Simulation summary

- Br5LaTeTh (Pm, No. 6): rev-vdW-DF2 magnetic moment 0.00 μB/atom
- Au4K2S3 (P-421m, No. 113): r2SCAN theoretical band gap 2.23 eV
- Br7Cs2Tl5 (R-3m, No. 166): r2SCAN+rVV10 magnetic moment 0.00 μB/atom
- NO2UYb (Pnma, No. 62): r2SCAN (remark: the magnetic order is undecided) maximum magnetic moment on an individual atom 1.00 μ_B, μ0M 0.16 T, modulus of the electron spin polarization P(EF) 100 %, energy of the lowest non-ferromagnetic order relative to the ferromagnetic state 0.0 meV per magnetic atom